HSEsol+SOC predicts that tetragonal InCu2Pt [I-4m2] has a theoretical band-gap energy of 0.00 eV.
As measured, unstrained SnCl2 (Pnma) has a band gap of 3.9 eV. DD-RSH-CAM gives monoclinic SnCl2 [C2/m] ((100) plane strained biaxially by -1.2%) a theoretical band-gap energy of 3.42 eV.
PBEsol+SOC gives tetragonal AlPd2LaMg [I-4m2] a theoretical band-gap energy of 0.00 eV.
HSE12s+SOC predicts that orthorhombic GaInLu2N4 [Amm2] has a theoretical band-gap energy of 1.93 eV.
LDA gives tetragonal AlInNi2Pd2Ti2 [P-4m2] a theoretical band-gap energy of 0.00 eV.
v2-sregTM gives D0a Ni3Nb (uniaxial strain ε = +1% along [010]) a theoretical band-gap energy of 0.00 eV.
As measured, SbTaO4 (phase not stated) has a band gap of 3.7 eV (powder). evGW@r²SCAN gives tetragonal SbTaO4 [I41/a] a theoretical band-gap energy of 3.64 eV.
HSE06 gives tetragonal In2AgLiS4 [I-4] a theoretical band-gap energy of 2.41 eV.
PBEsol predicts that tetragonal Sn2CuBeAs4 [I-42m] has a theoretical band-gap energy of 0.00 eV.
HSE06 gives trigonal LiRbGeF6 [P312] (sheared by +3.6% between the [0001] and [1-100] axes) a theoretical band-gap energy of 8.71 eV.
OFR2 predicts that tetragonal Zr3MgN4 [I4/mmm] has a theoretical band-gap energy of 0.00 eV.
PBEsol gives ScNbW4 [F-43m] (on the lattice of ScZrW4) a theoretical band-gap energy of 0.00 eV.
PBEsol+DMFT predicts that LiZrRuAs [F-43m] has a theoretical band-gap energy of 0.60 eV.
LMBJ predicts that rhombohedral GaYSc6O12 [R-3] has a theoretical band-gap energy of 5.69 eV.
r2SCAN gives Y2Te3 [R-3c] a theoretical band-gap energy of 1.58 eV.
r2SCAN predicts that tetragonal ZrYTe [P4/nmm] (in the unit cell of ScZrTe) has a theoretical band-gap energy of 0.00 eV.